Task: estimate the PBEsol result for RbPO3 (P21/c).
Answer: theoretical band gap 5.28 eV

Task: estimate the r2SCAN+SOC result for Nb5 Ru3 (P4/mmm) (remark: doubtful: it includes the strain energy of another functional's geometry).
Answer: formation energy -0.21 eV/atom

Task: estimate the PBEsol+DMFT result for the (112̄0) O6 Pb2 Ru1 Ta1 surface (R3̄) (11.3-Å-thick slab).
Answer: largest lasting moment of a d shell in the paramagnet 0.887 μB and largest instantaneous moment of a d shell 1.389 μB

Task: estimate the HSE06 result for a mercury atom occupying a silver lattice site (Hg_{Ag}) in Ag1 F6 Fr2 (Fm3̄m) (1 of 4 replaced) (remark: doubtful: a missing or small moment may come from starting with too little spin, or none).
Answer: density of states within about 0.4 eV of the Fermi level 0.447 states/eV per atom

Task: estimate the r2SCAN result for the (100) Al4 Fe3 surface (I4/mmm) (7.4-Å-thick slab).
Answer: density of states within about 0.2 eV of the Fermi level 0.533 states/eV per atom, spin polarisation near the Fermi level -23.61 % and largest spin moment on one atom 2.870 μB

Q: What does PBEsol give for the (010) Hf2 Ni1 P1 surface (P2₁/m) (5.3-Å-thick slab)?
A: The density of states within about 0.2 eV of the Fermi level is 1.066 states/eV per atom.

Task: estimate the LDA result for a selenium atom occupying a titanium lattice site (Se_{Ti}) in 1T-TiS₂ (1 of 9 replaced) (remark: doubtful: it includes the strain energy of another functional's geometry).
Answer: substitution energy 5.09 eV

Q: What does rVV10 give for the (110) Heusler MgNi₂Sb surface (10.8-Å-thick slab)?
A: The density of states within about 0.2 eV of the Fermi level is 0.534 states/eV per atom.

Q: What does r2SCAN give for Au1 Li7 N2 (Cmmm)?
A: The lattice constant a is 6.385 Å, the lattice constant b is 10.41 Å and the lattice constant c is 3.836 Å.

Q: What does HSE06 give for a niobium atom occupying a molybdenum lattice site (Nb_{Mo}) in C1 Mo2 Si1 (P6̄m2) (1 of 18 replaced)?
A: The density of states within about 0.4 eV of the Fermi level is 0.365 states/eV per atom.

Q: What does HSE06 give for In5AlAs4Sb2 (P1)?
A: The theoretical widest gap near the Fermi level is 0.375 eV and the theoretical gap between filled and empty levels is 0.375 eV.

Task: estimate the PBEsol result for the (110) Al5 Cu1 Mn4 surface (P4/mmm) (5.8-Å-thick slab).
Answer: density of states within about 0.2 eV of the Fermi level 0.808 states/eV per atom, spin polarisation near the Fermi level -15.12 % and largest spin moment on one atom 3.007 μB

Task: estimate the LDA result for the (11-20) surface of MgCuS2 (P3m1) (7.6 Å film) (remark: doubtful: it includes the strain energy of another functional's geometry).
Answer: surface energy 0.58 J/m2

Task: estimate the LDA result for a (100) thin film of Ba1 Pd1 Rh1 Sb2 (ca. 9 Å thick, in the ordered crystal's own setting, outermost Rh sites occupied by Ir).
Answer: work function 4.08 eV

Q: What does LDA give for a nitrogen atom occupying an oxygen lattice site (N_{O}) (next to 1 Ge, 1 Hf and 1 Sn) in Ge2 Hf1 O8 Sn1 (C2/m) (1 of 24 replaced)?
A: The net spin moment of the cell is 1 μB and the largest spin moment on one atom is 0.500 μB.

Q: What does HSE06 give for the (112̄0) Au1 Cl1 Cs1 Rb1 surface (R3m) (14.4-Å-thick slab)?
A: The theoretical smallest direct gap is 3.138 eV.

Task: estimate the r2SCAN+rVV10 result for neutral carbon at an interstitial site (Cᵢ) in Ni2 Rh1 Ta1 (Amm2) (supercell size: 32 atoms, reference: pure elements).
Answer: formation energy 1.59 eV

Q: What does PBEsol give for a carbon atom occupying a nitrogen lattice site (C_{N}) (site 2 of 2) in B5 N4 P1 (I4̄m2) (with 25% carbon)?
A: The density of states within about 0.4 eV of the Fermi level is 0.095 states/eV per atom.

Task: estimate the r2SCAN result for a neutral In vacancy (site 2 of 7) in In7GaP5As3 (P3m1) (48-atom cell).
Answer: mean outward shift of the defect site's first shell of neighbours -0.344 Å and largest shift of a host atom 0.371 Å

Q: What does PBEsol give for a silver atom occupying a palladium lattice site (Ag_{Pd}) (next to 4 Hf and 8 Pd) in Al1 Hf1 Pd6 (P4/mmm) (1 of 24 replaced) (remark: doubtful)?
A: The density of states within about 0.4 eV of the Fermi level is 0.423 states/eV per atom.

Task: estimate the r2SCAN result for the (010) surface of Sc2CoAs (Amm2) (10.7 Å film).
Answer: mean distance to the nearest neighbour 2.583 Å, distance between the film's outermost nuclei 9.249 Å and shortest distance between two atoms 2.435 Å

Q: What does HSE06 give for an indium atom occupying a zinc lattice site (In_{Zn}) in Sc₂ZnO₄ spinel (1 of 4 replaced)?
A: The substitution energy is 1.90 eV.

Task: estimate the rev-vdW-DF2 result for neutral nitrogen at an interstitial site (Nᵢ) in Al1 Nb1 Zn2 (P4/mmm) (32-atom supercell).
Answer: density of states within about 0.4 eV of the Fermi level 0.298 states/eV per atom

Q: What does HSE06 give for an arsenic atom occupying a silicon lattice site (As_{Si}) (site 2 of 4) in Si2 Sn1 (P2/m) (1 of 16 replaced) (remark: doubtful)?
A: The net spin moment of the cell is 0.250 μB and the largest spin moment on one atom is 0.020 μB.

Task: estimate the r2SCAN result for Ga substituting for Co in Mn2CoGe (F-43m) (1 in 8) (remark: doubtful: the cells may be in different spin or electronic states, so their differences needn't come from the stated change).
Answer: substitution energy -1.30 eV

Task: estimate the r2SCAN result for an arsenic atom occupying a selenium lattice site (As_{Se}) in Bi3 S3 Se1 (P2₁/m) (1 of 4 replaced).
Answer: density of states within about 0.4 eV of the Fermi level 0.293 states/eV per atom

Q: What does evGW0@r2SCAN give for InGaBAs3 (Imm2)?
A: The theoretical widest gap near the Fermi level is 0.495 eV and the theoretical gap between filled and empty levels is 0.495 eV.

Experimentally, undoped P (black, Cmce) has a band gap of 0.31 eV (electrical and photoconductivity measurements).
Q: What does HSE06+D3(BJ) give for neutral copper at an interstitial site (Cuᵢ) in P (Amm2) (24-atom supercell)?
A: The theoretical widest gap near the Fermi level is 1.311 eV and the theoretical gap between filled and empty levels is 0.000 eV.

Task: estimate the r2SCAN-L result for a neutral vacant copper site (Va_{Cu}) in Au1 Cu1 Ge2 La1 (I4̄m2) (25-atom supercell).
Answer: density of states within about 0.4 eV of the Fermi level 0.327 states/eV per atom

Task: estimate the MACE-MPA-0+D3(BJ) (machine-learned potential) result for In substituting for Si in BaSi2 (P4332) (1 in 16).
Answer: substitution energy 0.32 eV

Task: estimate the r2SCAN result for a selenium atom occupying a sulfur lattice site (Se_{S}) (site 2 of 4) in wurtzite-kesterite Ag₂ZnSiS₄ (1 of 16 replaced).
Answer: lattice constant a 6.450 Å, lattice constant b 6.565 Å, lattice constant c 10.22 Å, mean distance from the doped site to its 4 nearest neighbours 2.516 Å and change in volume per atom 0.888 %

Task: estimate the r2SCAN result for the (100) Ag1 Cu2 Mg1 surface (I4/mmm) (9.6-Å-thick slab).
Answer: surface energy 1.20 J/m2